Computed values

tetragonal Ni5Ag in P4/mmm, no. 123, keeping the Ni5Cu lattice by r2SCAN (remark: without LO-TO splitting) → highest optical phonon frequency at Γ 337 cm⁻¹
CuGa3P2Te2 in P-4m2, on the lattice of CuIn3P2Te2 by r2SCAN → mean distance to the closest neighbouring atom 2.596 angstrom, mean bond length between the Ga site and its 4 nearest neighbours 2.613 angstrom
orthorhombic SnPtO4 in Fdd2, no. 43 by PET-OMAD-S (machine-learned potential) → VRH shear modulus G 84.06 GPa, aggregate Young's modulus Y (VRH) 222.5 GPa, max. Γ phonon freq. (computed cell) 750.5 cm⁻¹, mixing energy relative to PtO2 and SnO2 in the Pnnm structure 35.41 meV per atom, Poisson's ratio (Voigt–Reuss–Hill average) 0.324, longitudinal wave speed cL in a polycrystal 5.933 km/s
Nb2N in R-3m, at 8 GPa by SCAN+rVV10 → electronic DOS in a window of about ±0.2 eV centered on the Fermi energy 0.669 states/eV per atom, Fermi velocity averaged over the Fermi surface 4.241 10⁵ m/s
tetragonal V3Se2 in I4/mmm, no. 139, keeping the V3Te2 lattice by vdW-DF3-opt2 → electronic DOS in a window of about ±0.2 eV centered on the Fermi energy 0.827 states/eV per atom
triclinic TaNb3As4P4 in P1, no. 1 by PET-MAD-S 1.6 (machine-learned potential) → volume per atom 17.2 Å³/atom
W3VCN in Imm2 by HSE12s → electronic DOS in a window of about ±0.2 eV centered on the Fermi energy 0.248 states/eV per atom
rhombohedral Na2CoO2 in R-3m, no. 166 by r2SCAN+rVV10 → electronic DOS in a window of about ±0.2 eV centered on the Fermi energy 0.606 states/eV per atom, spin polarization near the Fermi level -85.31 %, maximum local spin moment 2.883 μ_B